First-principles data

- Li2CoGeS4 in Pc, No. 7: r2SCAN rms vibrational amplitude of lithium along a single axis at T = 0 K 0.093 angstrom, rms vibrational amplitude of cobalt along a single axis at T = 0 K 0.047 angstrom, rms vibrational amplitude of germanium along a single axis at T = 0 K 0.042 angstrom, rms vibrational amplitude of sulfur along a single axis at T = 0 K 0.055 angstrom
- calcium platinum phosphide CaPt3P in P4/nmm, No. 129: r2SCAN rms vibrational amplitude of calcium along a single axis at T = 0 K 0.054 angstrom, rms vibrational amplitude of platinum along a single axis at T = 0 K 0.033 angstrom, rms vibrational amplitude of phosphorus along a single axis at T = 0 K 0.044 angstrom
- Al8C3N4 in R-3m, No. 166: r2SCAN rms vibrational amplitude of aluminum along a single axis at T = 0 K 0.044 angstrom, rms vibrational amplitude of carbon along a single axis at T = 0 K 0.050 angstrom, rms vibrational amplitude of nitrogen along a single axis at T = 0 K 0.050 angstrom
- NaDyNiWO6 in P21, No. 4: r²SCAN+U rms vibrational amplitude of sodium along a single axis at T = 0 K 0.065 angstrom, rms vibrational amplitude of dysprosium along a single axis at T = 0 K 0.030 angstrom, rms vibrational amplitude of nickel along a single axis at T = 0 K 0.038 angstrom, rms vibrational amplitude of tungsten along a single axis at T = 0 K 0.026 angstrom, rms vibrational amplitude of oxygen along a single axis at T = 0 K 0.055 angstrom
- CaGeSiO5 in C2/c: r2SCAN rms vibrational amplitude of calcium along a single axis at T = 0 K 0.049 angstrom, rms vibrational amplitude of germanium along a single axis at T = 0 K 0.033 angstrom, rms vibrational amplitude of silicon along a single axis at T = 0 K 0.038 angstrom, rms vibrational amplitude of oxygen along a single axis at T = 0 K 0.053 angstrom
- AsP in R-3m, No. 166: r²SCAN+rVV10 rms vibrational amplitude of arsenic along a single axis at T = 0 K 0.044 angstrom, rms vibrational amplitude of phosphorus along a single axis at T = 0 K 0.052 angstrom
- YRh2PtB in P4/mmm: r2SCAN rms vibrational amplitude of yttrium along a single axis at T = 0 K 0.037 angstrom, rms vibrational amplitude of rhodium along a single axis at T = 0 K 0.036 angstrom, rms vibrational amplitude of platinum along a single axis at T = 0 K 0.032 angstrom, rms vibrational amplitude of boron along a single axis at T = 0 K 0.058 angstrom
- intermetallic MgTiIrAl in F-43m, No. 216: r2SCAN rms vibrational amplitude of magnesium along a single axis at T = 0 K 0.053 angstrom, rms vibrational amplitude of titanium along a single axis at T = 0 K 0.039 angstrom, rms vibrational amplitude of iridium along a single axis at T = 0 K 0.029 angstrom, rms vibrational amplitude of aluminum along a single axis at T = 0 K 0.049 angstrom
- Zn2SiSe4 in I-42m: r2SCAN rms vibrational amplitude of zinc along a single axis at T = 0 K 0.049 angstrom, rms vibrational amplitude of silicon along a single axis at T = 0 K 0.048 angstrom, rms vibrational amplitude of selenium along a single axis at T = 0 K 0.043 angstrom
- L12 Mn3Sb: r2SCAN rms vibrational amplitude of manganese along a single axis at T = 0 K 0.048 angstrom, rms vibrational amplitude of antimony along a single axis at T = 0 K 0.036 angstrom
- dysprosium cobalt germanide DyCo2Ge2 in I4/mmm, No. 139: r2SCAN rms vibrational amplitude of dysprosium along a single axis at T = 0 K 0.034 angstrom, rms vibrational amplitude of cobalt along a single axis at T = 0 K 0.040 angstrom, rms vibrational amplitude of germanium along a single axis at T = 0 K 0.038 angstrom
- PbBi2Po2S2 in R-3m: r²SCAN+rVV10 rms vibrational amplitude of lead along a single axis at T = 0 K 0.039 angstrom, rms vibrational amplitude of bismuth along a single axis at T = 0 K 0.038 angstrom, rms vibrational amplitude of polonium along a single axis at T = 0 K 0.037 angstrom, rms vibrational amplitude of sulfur along a single axis at T = 0 K 0.060 angstrom